DFT results

Compound  Symmetry  Case  Theory  Remark  Result  measured
Y₂TiSnO₇  Imma, orthorhombic  -  r2SCAN+rVV10  -  G-modulus 107 GPa; Young's modulus 273 GPa  -
CuNi3O6  Cmmm  -  PBEsol+DMFT at 600 K  -  magnetic-ion character at the poorer band edge in DMFT, set to 0 if gapless or if a wide band determines the gap 0.00 %  -
rock-salt BaS  Fm-3m  -  DFT (r2SCAN)  -  bulk elastic modulus 45 GPa  bulk modulus 55.1 GPa (powder, isothermal, pressure derivative assumed 5.5, static compression)
HoFe₅Al₇  Imm2, orthorhombic  -  DFT (r2SCAN)  -  atomic volume 14.4 Å^3/atom  -
Ba₂ScO₄  I4/mmm, tetragonal  -  derived from VASP (r2SCAN) and from the RPA on formation and cohesion (on r2SCAN's orbitals)  -  RPA correction to the DFT formation energy -0.018 eV atom⁻¹  -
BaNi3V2O8(OH)2  R-3m  -  r2SCAN+U  -  G-modulus 41 GPa; Young's modulus 108 GPa  -
HfPtGa  P-62c  -  DFT (r2SCAN)  -  G-modulus 87.7 GPa; Young's modulus 226 GPa  -
NbMnSi  P6̄2m, hexagonal  -  DFT (r2SCAN)  -  net magnetization 0.00 μ_B/atom  -
α-TeO2  P41212  -  DFT (r2SCAN)  -  bulk elastic modulus 40 GPa  bulk modulus 43.73 GPa (tetragonal, 298 K, adiabatic, Hill average from single-crystal constants, ultrasonic pulse)
ordered AgI₁.₅Br₀.₅  P2₁/m, monoclinic  (111̄) facet  r2SCAN+rVV10  perhaps lowered by a distortion  γ_surf 0.17 J/m²  -
ZnV3O7  Pnma  -  r2SCAN+U  -  spin-spiral period length 2π/q 23 Å; deviation from collinearity of the nearest mutually rotated spins in the spin spiral 27 °; magnitude of the spin-spiral wave vector q 156 ° per nm  -
POBr2F  Pnma  -  HSE06+D3  -  atomic volume 25.5 Å^3/atom  -
HP-bismuth oxide  -  -  AMSET (on r2SCAN's bands)  -  electron mobility μn in the solar cell 66.2 cm²/Vs; hole drift mobility in the PV cell 7.2 cm²/Vs  -
BaThTe4  C2/m  -  r2SCAN+rVV10  -  bulk elastic modulus 41 GPa  -
Ca2Cu3Si5  Ibam  -  DFT (r2SCAN)  -  atomic volume 16.1 Å^3/atom  -
Co₃Sn₂S₂  R3̄m, rhombohedral  -  DFT (r2SCAN)  -  heat of formation -0.29 eV atom⁻¹  -
SrZrTeO₆  P312, trigonal  -  DFT (r2SCAN)  -  net magnetization 0.00 μ_B/atom  -
HfMnGe  Pnma, orthorhombic  -  DFT (r2SCAN)  -  mass density 10.27 g cm⁻³; energy relative to competing phases 9 meV atom⁻¹; cohesive energy (E_coh) 5.11 eV atom⁻¹; DOS(EF) 0.26 per eV per atom  -
MnHf₈Te₆  Pmmn, orthorhombic  -  DFT (r2SCAN)  the magnetic order is undecided  site magnetic moment (max.) 2.87 μ_B; μ_0M_s 0.00 T; absolute DOS spin polarization at EF 0.00 %; energy advantage of parallel spin alignment over the best alternative arrangement -2 meV per magnetic atom  -
CdGeN2  Pna21  -  r2SCAN+rVV10  -  G-modulus 75 GPa; Young's modulus 195 GPa  -
ZrNiGa  P-62m  -  DFT (r2SCAN)  -  bulk elastic modulus 154 GPa  -
ThFe4Co  P-6m2  -  DFT (r2SCAN)  -  G-modulus 61 GPa; Young's modulus 160 GPa  -
La₂NiRhO₆  P2₁/c, monoclinic  -  r2SCAN+U  -  heat of formation -2.51 eV atom⁻¹  -
Mn₅FeCo₄  P4/mmm, tetragonal  -  DFT (r2SCAN)  -  heat of formation -0.06 eV atom⁻¹  -
LaHf3N4  P63/mmc  -  DFT (r2SCAN)  -  net magnetization 0.00 μ_B/atom  -
GeSiTe₃  P3̄1m, trigonal  -  r2SCAN+rVV10  -  G-modulus 13 GPa; Young's modulus 35 GPa  -
Cs₂SiS₃  C2/m, monoclinic  -  DFT (r2SCAN)  -  heat of formation -1.34 eV atom⁻¹  -
Li2CuSb  F-43m  (111) surface  r2SCAN+rVV10  -  γ_surf 0.71 J/m²  -
Co₂AlGe  Fm3̄m, cubic  -  DFT (r2SCAN)  -  G-modulus 97 GPa; Young's modulus 249 GPa  -
BaP3  C2/m  -  AFQMC on cohesion (with the RPA's size correction)  -  auxiliary-field QMC cohesive energy E_coh 3.91 eV atom⁻¹; relative correlation contribution to the cohesive energy 51 %  -
Zr2S3  C2/m  -  DFT (PBEsol)  -  heat of formation -1.74 eV atom⁻¹  -
Na₃ScBr₆  P3̄1c, trigonal  -  hybrid DFT (HSE06)  -  computed E_gap 4.82 eV  -